Q: What does r²SCAN+rVV10//rev-vdW-DF2 give for Al(CH$_3$) adsorbed on the Ru(10$\bar{1}$1) surface (remark: the same calculation in rev-vdW-DF2 missed its lab check)?
A: The formation energy (reference species: Al(s), CH$_4$(g), H$_2$(g)) is -1.59 eV.

Task: estimate the optB88-vdW//rev-vdW-DF2 result for CHNH adsorbed on the Mo(110) surface (remark: the same calculation in rev-vdW-DF2 missed its lab check).
Answer: E$_f$ [CH$_4$(g)/NH$_3$(g)/H$_2$(g) reference] -0.14 eV

Q: What does DFT-HSE06 give for a substitutional fluorine impurity (F_O) in amorphous InGaZnO$_4$ prepared by melt quenching at 270 K/ps (at an O site originally bonded to Zn at 1.87 Å, Zn at 1.98 Å, In at 2.08 Å, In at 2.22 Å, Fermi level at the conduction band minimum, against ½F2 and ½O2) (remark: a learned potential made the glass; not checked against measurements; one site in one model; includes a lasting rearrangement of the glass)?
A: The charged-state formation energy (q = -1) is 0.84 eV.